- ordered Al0.5In0.5P0.5As0.25Sb0.25 (P1, No. 1): PBEsol ΔE_f -0.28 eV/atom
- GaPS2Se2 (P1, No. 1): PBEsol ΔE_f -0.35 eV/atom
- BaLa2O3 (P-3m1, No. 164): MACE-MPA-0 (machine-learned potential) ΔE_f -2.84 eV/atom
- Hf2S3Se (P-3m1): r²SCAN+D3(BJ) ΔE_f -1.80 eV/atom
- ordered Sc0.5In0.5N (P2/m, No. 10): LDA ΔE_f -1.13 eV/atom
- Mg2ScZn (F-43m, No. 216): PET-OMat-S (machine-learned potential) ΔE_f -0.14 eV/atom
- LaYAgCu (P4mm, No. 99): PBEsol ΔE_f -0.21 eV/atom
- BaMg2AgAl (I4mm): r²SCAN ΔE_f -0.17 eV/atom